Relaxed structures from a DFT study of these cases:
- a top Si atom (originally bonded to 4 O) carrying 3 acac (the surface has 3 H on its O atoms) on amorphous SiO2 with 1.4 free OH per nm²
- a top Si atom (originally bonded to 4 O) carrying 4 acac (the surface has 4 H on its O atoms) on amorphous SiO2 with 1.4 free OH per nm²
- the reaction Si(acac)3* + Hacac(g) → Si(acac)4* + H* (on O) at a top Si atom (originally bonded to 4 O) on amorphous SiO2 with 1.4 free OH per nm²
- the reaction Si(acac)4* + 4 H* (on O) → Si vacancy holding 4 H + Si(acac)4(g) at a top Si atom (originally bonded to 4 O) on amorphous SiO2 with 1.4 free OH per nm²
- the reaction Si* + 4 Hacac(g) → Si vacancy holding 4 H + Si(acac)4(g) at a top Si atom (originally bonded to 4 O) on amorphous SiO2 with 1.4 free OH per nm²

They can include metastable forms and reference structures, such as a clean host or a free molecule. Learned potentials proposed many of the starting structures, and made any amorphous part.

A slab (C20H40O66Si29), relaxed in r2SCAN+rVV10 with the first 34 atoms held:
155
Lattice="12.0481 0 0 -0.1842 12.0409 0 0 0 30" pbc="T T F"
H 6.495 8.504 6
H 1.397 2.37 6.221
H 5.891 4.253 6.189
H 11.44 11.547 6.236
O 0.269 11.591 6.618
O 0.771 2.226 6.933
O 8.161 3.645 7.092
H 10.633 4.226 7.212
Si 6.606 3.958 7.436
Si 6.571 8.685 7.449
Si 0.771 0.764 7.654
O 7.192 10.182 7.744
H 2.94 4.14 7.884
Si 9.444 3.98 8.027
O 5.941 2.668 8.148
O 7.549 7.546 8.092
O 5.076 8.57 8.086
O 2.237 0.405 8.21
O 6.488 5.182 8.481
O 9.145 0.083 8.704
O 11.695 0.874 8.784
O 9.067 5.368 8.81
O 3.884 10.753 8.875
O 9.703 2.679 8.951
Si 7.654 6.183 8.968
Si 7.948 10.878 9.001
Si 3.326 0.06 9.346
Si 10.2 1.178 9.301
Si 4.285 9.267 9.312
O 8.806 9.659 9.647
O 2.968 8.441 9.835
O 6.863 11.426 10.101
O 5.329 9.28 10.562
O 2.308 11.819 10.685
Si 2.969 4.288 9.381
Si 5.341 2.498 9.62
O 2.998 5.878 9.589
O 4.474 1.145 9.655
O 4.346 3.699 10.012
O 1.75 3.629 10.253
O 6.672 2.564 10.52
O 7.37 6.409 10.548
Si 2.866 7.061 10.656
O 10.395 1.043 10.888
Si 9.169 9.483 11.242
O 1.465 6.931 11.431
O 10.653 10.023 11.572
O 9.139 3.181 11.705
O 4.142 7.106 11.668
Si 7.118 11.58 11.687
Si 7.67 2.501 11.759
Si 1.31 3.329 11.801
O 9.019 7.966 11.774
O 11.76 3.106 11.874
Si 5.068 8.42 11.936
O 8.057 0.938 11.995
Si 10.431 2.205 12.019
Si 7.728 7.01 12.008
O 8.076 10.352 12.078
Si 2.031 0.292 12.159
O 2.036 1.931 12.273
O 6.475 7.915 12.526
O 0.346 11.81 12.493
O 1.639 4.647 12.74
O 5.834 11.727 12.664
Si 1.007 6.189 12.805
O 11.453 6.123 12.877
Si 11.326 10.652 12.913
O 6.866 3.077 13.009
O 4.29 9.382 12.953
O 7.98 5.897 13.146
O 2.875 11.692 13.246
H 10.98 5.401 13.323
O 10.371 1.501 13.462
O 0.143 9.469 13.626
O 10.128 11.154 13.901
O 1.559 7.196 13.99
Si 3.644 10.454 13.965
Si 6.09 12.008 14.283
Si 9.366 0.514 14.412
O 9.758 4.488 14.447
O 7.688 11.682 14.513
Si 7.136 2.678 14.561
H 9.709 3.527 14.59
Si 8.325 5.268 14.614
Si 1.189 8.682 14.588
H 0.331 0.475 14.824
O 6.008 1.504 14.809
O 2.549 9.582 14.807
O 8.553 1.987 14.876
H 6.588 8.868 14.94
O 4.872 11.076 14.881
H 9.657 9.653 14.979
O 7.217 4.183 15.212
H 5.005 8.114 15.294
H 8.88 7.275 15.532
H 3.639 2.55 15.731
O 8.427 6.432 15.726
C 5.978 8.381 15.701
O 9.54 8.995 15.694
H 0.193 1.872 15.849
C 0.298 0.781 15.871
O 9.991 0.347 16.019
H 6.512 7.467 15.98
O 0.519 8.545 16.064
H 11.599 8.596 16.076
H 8.853 9.389 16.252
H 1.225 0.515 16.374
C 11.152 0.207 16.545
C 3.602 2.796 16.796
H 3.933 3.828 16.908
C 5.856 9.229 16.901
H 2.569 2.69 17.128
H 3.762 8.938 17.137
O 6.957 9.8 17.293
C 4.483 1.802 17.521
H 8.943 1.765 17.499
C 4.652 9.358 17.581
O 4.041 0.69 17.799
C 5.834 2.254 17.826
H 6.019 3.32 17.774
C 11.105 11.603 17.78
O 6.837 0.148 17.929
C 6.918 1.464 18.05
O 8.866 11.036 18.136
H 0.063 11.52 18.165
C 8.268 2.058 18.303
H 8.21 3.144 18.341
C 10.09 11.009 18.525
Si 7.205 10.799 18.713
C 4.556 10.036 18.782
H 2.484 9.576 19.05
H 8.684 1.685 19.241
H 2.972 11.265 19.327
O 5.582 10.533 19.393
O 7.71 9.231 19.539
C 3.254 10.218 19.473
H 10.287 9.218 19.635
C 10.469 10.285 19.781
H 11.52 10.435 20.012
O 7.562 11.699 20.238
H 3.366 10.036 20.543
H 6.915 6.949 20.629
H 9.859 10.608 20.624
H 8.655 7.114 20.688
C 7.592 8.945 20.777
C 7.726 7.499 21.113
C 7.422 11.265 21.44
C 7.389 9.914 21.762
H 7.703 7.319 22.185
H 6.617 0.872 22.302
H 8.365 0.97 22.372
C 7.521 0.286 22.481
H 7.289 9.615 22.794
H 7.317 11.919 23.488

A slab (C20H40O66Si29), relaxed in r2SCAN+rVV10 with the first 34 atoms held:
155
Lattice="12.0481 0 0 -0.1842 12.0409 0 0 0 30" pbc="T T F"
H 6.495 8.504 6
H 1.397 2.37 6.221
H 5.891 4.253 6.189
H 11.44 11.547 6.236
O 0.269 11.591 6.618
O 0.771 2.226 6.933
O 8.161 3.645 7.092
H 10.633 4.226 7.212
Si 6.606 3.958 7.436
Si 6.571 8.685 7.449
Si 0.771 0.764 7.654
O 7.192 10.182 7.744
H 2.94 4.14 7.884
Si 9.444 3.98 8.027
O 5.941 2.668 8.148
O 7.549 7.546 8.092
O 5.076 8.57 8.086
O 2.237 0.405 8.21
O 6.488 5.182 8.481
O 9.145 0.083 8.704
O 11.695 0.874 8.784
O 9.067 5.368 8.81
O 3.884 10.753 8.875
O 9.703 2.679 8.951
Si 7.654 6.183 8.968
Si 7.948 10.878 9.001
Si 3.326 0.06 9.346
Si 10.2 1.178 9.301
Si 4.285 9.267 9.312
O 8.806 9.659 9.647
O 2.968 8.441 9.835
O 6.863 11.426 10.101
O 5.329 9.28 10.562
O 2.308 11.819 10.685
Si 2.964 4.28 9.384
Si 5.343 2.496 9.623
O 3.003 5.873 9.583
O 4.477 1.142 9.652
O 4.339 3.691 10.013
O 1.739 3.641 10.267
O 6.669 2.573 10.526
O 7.377 6.428 10.547
Si 2.897 7.057 10.646
O 10.382 1.031 10.885
Si 9.168 9.482 11.241
O 1.499 6.95 11.431
O 10.656 10.006 11.566
O 9.134 3.166 11.716
O 4.175 7.095 11.653
Si 7.108 11.57 11.69
Si 7.662 2.494 11.772
Si 1.278 3.317 11.805
O 9.054 7.945 11.786
O 11.739 3.074 11.876
Si 5.077 8.425 11.938
O 8.039 0.928 11.993
Si 10.41 2.174 12.043
Si 7.723 7.007 12.018
O 8.069 10.335 12.071
Si 2.023 0.286 12.161
O 2.023 1.928 12.274
H 10.909 6.836 12.43
O 6.493 7.941 12.526
O 0.346 11.786 12.498
O 1.567 4.652 12.747
O 5.821 11.701 12.662
O 11.426 6.097 12.778
Si 1.006 6.204 12.782
Si 11.318 10.637 12.919
O 6.867 3.068 13.024
O 4.271 9.363 12.952
O 7.969 5.896 13.147
O 2.868 11.684 13.244
O 10.358 1.419 13.45
O 0.129 9.42 13.595
H 10.37 5.004 13.858
O 10.123 11.096 13.919
O 1.499 7.168 14.012
Si 3.634 10.445 13.963
Si 6.085 11.991 14.285
Si 9.348 0.478 14.428
O 9.776 4.589 14.507
O 7.675 11.623 14.502
Si 7.171 2.653 14.572
Si 8.32 5.283 14.64
Si 1.167 8.676 14.597
O 6.012 1.488 14.799
O 2.532 9.566 14.794
H 0.361 0.404 14.91
O 8.543 1.91 14.893
O 4.856 11.064 14.879
H 9.672 9.66 15.03
H 6.54 8.878 15.052
O 7.257 4.156 15.224
H 4.933 8.178 15.415
H 8.786 7.277 15.602
H 0.042 1.898 15.74
H 3.672 2.618 15.684
O 8.269 6.464 15.749
O 9.575 8.996 15.746
C 5.91 8.428 15.821
C 0.244 0.834 15.907
O 9.967 0.267 16.034
H 6.419 7.507 16.124
O 0.494 8.566 16.068
H 11.573 8.625 16.091
H 8.929 9.404 16.34
H 1.163 0.709 16.476
C 11.119 0.228 16.589
C 3.648 2.897 16.742
H 4.007 3.923 16.821
C 5.805 9.312 16.997
H 2.615 2.83 17.081
H 3.698 9.102 17.216
H 8.948 1.863 17.418
O 6.921 9.847 17.392
C 4.511 1.903 17.488
H 6.062 3.405 17.722
C 4.599 9.502 17.658
O 4.051 0.801 17.778
C 5.865 2.343 17.793
O 6.85 0.228 17.92
C 11.079 11.687 17.856
C 6.943 1.546 18.023
O 8.852 11.067 18.197
C 8.299 2.134 18.251
H 8.244 3.219 18.309
H 0.03 11.668 18.266
C 10.069 11.1 18.612
C 4.515 10.206 18.845
Si 7.182 10.902 18.769
H 2.424 9.83 19.087
H 8.744 1.739 19.166
O 5.55 10.692 19.449
H 2.98 11.485 19.434
C 3.218 10.423 19.536
O 7.652 9.365 19.674
H 10.251 9.379 19.831
C 10.436 10.453 19.912
H 11.485 10.616 20.145
O 7.54 11.866 20.254
H 3.315 10.191 20.598
H 9.819 10.828 20.728
H 8.466 7.248 20.844
C 7.517 9.142 20.924
H 6.722 7.187 20.962
C 7.607 7.712 21.331
C 7.381 11.495 21.473
C 7.323 10.162 21.859
H 6.584 1.148 22.249
H 8.333 1.241 22.316
H 7.673 7.591 22.41
C 7.486 0.567 22.459
H 7.208 9.914 22.904
H 7.461 0.211 23.486

A slab (C20H40O66Si29), relaxed in r2SCAN+rVV10 with the first 34 atoms held:
155
Lattice="12.0481 0 0 -0.1842 12.0409 0 0 0 30" pbc="T T F"
H 6.495 8.504 6
H 1.397 2.37 6.221
H 5.891 4.253 6.189
H 11.44 11.547 6.236
O 0.269 11.591 6.618
O 0.771 2.226 6.933
O 8.161 3.645 7.092
H 10.633 4.226 7.212
Si 6.606 3.958 7.436
Si 6.571 8.685 7.449
Si 0.771 0.764 7.654
O 7.192 10.182 7.744
H 2.94 4.14 7.884
Si 9.444 3.98 8.027
O 5.941 2.668 8.148
O 7.549 7.546 8.092
O 5.076 8.57 8.086
O 2.237 0.405 8.21
O 6.488 5.182 8.481
O 9.145 0.083 8.704
O 11.695 0.874 8.784
O 9.067 5.368 8.81
O 3.884 10.753 8.875
O 9.703 2.679 8.951
Si 7.654 6.183 8.968
Si 7.948 10.878 9.001
Si 3.326 0.06 9.346
Si 10.2 1.178 9.301
Si 4.285 9.267 9.312
O 8.806 9.659 9.647
O 2.968 8.441 9.835
O 6.863 11.426 10.101
O 5.329 9.28 10.562
O 2.308 11.819 10.685
Si 2.971 4.297 9.369
Si 5.335 2.496 9.617
O 3.051 5.886 9.569
O 4.48 1.137 9.652
O 4.326 3.682 10.017
O 1.719 3.675 10.216
O 6.659 2.578 10.521
O 7.345 6.418 10.541
Si 2.861 7.057 10.637
O 10.403 1.07 10.893
O 1.424 6.891 11.347
Si 9.164 9.479 11.258
O 10.649 9.992 11.635
O 9.113 3.21 11.693
O 4.101 7.124 11.695
Si 7.123 11.585 11.687
Si 7.662 2.498 11.752
O 11.729 3.162 11.848
Si 1.281 3.348 11.755
O 8.995 7.952 11.778
Si 5.048 8.434 11.941
O 8.071 0.941 11.966
Si 10.412 2.243 12.019
Si 7.687 7.011 12.007
Si 2.018 0.302 12.147
O 8.063 10.347 12.081
O 2.007 1.946 12.192
O 6.447 7.921 12.534
O 0.349 11.81 12.493
O 1.625 4.658 12.707
O 5.84 11.755 12.67
Si 1.03 6.205 12.767
O 4.274 9.414 12.942
O 6.843 3.021 13.017
O 11.474 6.184 12.977
Si 11.308 10.686 12.965
O 7.905 5.869 13.123
O 2.897 11.745 13.235
H 11.002 5.423 13.354
O 10.34 1.606 13.485
O 0.151 9.531 13.718
O 1.652 7.264 13.862
O 10.117 11.261 13.881
H 10.381 7.529 13.993
Si 3.659 10.498 13.953
Si 6.097 12.021 14.288
Si 9.387 0.579 14.449
H 3.313 2.327 14.356
O 7.694 11.746 14.517
Si 7.106 2.667 14.578
O 9.634 4.628 14.588
Si 8.137 5.31 14.643
Si 1.253 8.703 14.556
H 9.654 3.664 14.717
H 4.293 6.936 14.707
H 1.667 1.811 14.816
O 10.045 7.949 14.803
O 2.561 9.656 14.815
O 5.987 1.498 14.874
O 8.538 2.037 14.948
H 3.983 4.431 14.903
O 4.884 11.085 14.895
C 2.608 2.229 15.176
O 7.066 4.174 15.207
H 10.833 8.023 15.367
H 8.731 7.187 15.493
C 3.174 4.601 15.604
O 8.042 6.512 15.715
H 9.056 9.911 15.681
C 2.356 3.537 15.839
C 4.231 6.842 15.795
H 3.027 1.519 15.893
O 10.143 0.456 16.015
O 0.6 8.336 16.01
H 5.185 6.416 16.12
C 3.093 5.924 16.161
H 4.093 7.826 16.236
H 1.098 7.602 16.441
O 1.298 3.608 16.641
C 10.234 11.395 16.63
C 9.202 10.324 16.683
O 2.173 6.323 16.897
H 8.247 10.755 16.988
H 8.997 3.376 17.099
O 0.612 1.232 17.191
C 11.474 11.151 17.226
H 2.61 11.792 17.256
H 9.491 9.523 17.36
C 0.503 12.009 17.416
H 8.832 5.103 17.541
H 11.638 10.126 17.525
C 9.221 4.133 17.849
H 1.778 10.336 17.835
C 1.798 11.423 17.886
Si 0.964 2.725 18.049
O 11.288 3.044 17.974
C 10.682 4.173 18.107
O 2.713 2.353 18.228
H 5.162 1.535 18.307
C 11.325 5.321 18.555
H 10.774 6.248 18.605
H 5.135 3.23 18.729
H 8.721 3.838 18.778
H 2.016 11.736 18.911
C 4.874 2.234 19.097
O 1.269 4.177 19.066
C 0.565 5.257 19.073
H 2.002 6.776 19.085
C 3.401 2.17 19.291
O 0.629 1.835 19.621
C 1.201 6.424 19.74
H 0.492 7.231 19.909
H 5.426 2.016 20.008
C 2.809 1.883 20.519
C 1.434 1.671 20.604
H 1.649 6.109 20.684
H 3.429 1.722 21.387
H 0.265 0.252 21.654
C 0.798 1.182 21.862
H 0.049 1.908 22.187
H 1.522 1.021 22.657
